Calculated properties

Ga2Al4P5As (No. 156) / DFT-PBEsol / lowest ω_opt(Γ) (< 0 if imaginary) 51.74 cm-1 / ε∞ (isotropic average) 9.332 / absorption edge at α = 10 μm⁻¹ 2.753 eV / optical reflectance for 589 nm light 32.31 % / real part of the complex refractive index at 589 nm 3.634 / extinction coefficient κ (λ = 589 nm) 0.057